Q: What does PBEsol+U+V give for Cr2TiV2O10 [P21/c] (element: Cr)?
A: The mean U by linear response is 6.85 eV, the mean V to the ligands by linear response is 1.31 eV and the d share of the valence-band top by PBEsol+U+V is 15 %.

Q: What does PBEsol+U+V give for trigonal Cs$_{4}$Li$_{3}$Fe$_{2}$Cr$_{3}$O$_{16}$ [P3] (element: Fe)?
A: The mean U by linear response is 7.00 eV, the mean V to the ligands by linear response is 1.76 eV and the d share of the valence-band top by PBEsol+U+V is 14 %.